First-principles data

Q: What does r²SCAN give for orthorhombic SrLiSb(1 0 1) surface [Pnma, no. 62]?
A: The surface energy is 0.67 J/m2.

Q: What does r2SCAN+rVV10 give for the (101) surface of CuZnTe2 [I-42d]?
A: The surface energy is 0.55 J/m2.

Q: What does r²SCAN give for tetragonal FeNb4P(3 3 2) surface [I422, no. 97]?
A: The surface energy is 2.46 J/m2.

Task: estimate the r²SCAN result for monoclinic Co2Mn5(1 1 1) surface [C2/m, no. 12].
Answer: surface energy 2.08 J/m2

Task: estimate the r²SCAN result for rhombohedral Fe3MnSi4(3-1-21) surface [R3, no. 146].
Answer: surface energy 2.01 J/m2

Task: estimate the r²SCAN result for trigonal Ga2CuSc3(11-20) surface [P-3m1, no. 164].
Answer: surface energy 1.34 J/m2

Task: estimate the r²SCAN result for cubic ZrNi4Cu3O12(3 2 1) surface [Im-3, no. 204].
Answer: surface energy 1.37 J/m2

Q: What does r²SCAN give for the (110) surface of GdCo2B6 [Immm]?
A: The surface energy is 2.21 J/m2.

Task: estimate the PBEsol result for cubic ZnTb(2 1 1) surface [Pm-3m, no. 221].
Answer: surface energy 1.27 J/m2

Task: estimate the PBEsol result for A15 IrTi3(2 1 1) surface.
Answer: surface energy 2.26 J/m2

Task: estimate the r²SCAN result for monoclinic CoZr2Ge2(3 1 -1) surface [C2/m, no. 12].
Answer: surface energy 1.74 J/m2

Task: estimate the r2SCAN+rVV10 result for orthorhombic TlRb5Se4(2 0 1) surface [Pmmn, no. 59].
Answer: surface energy 0.26 J/m2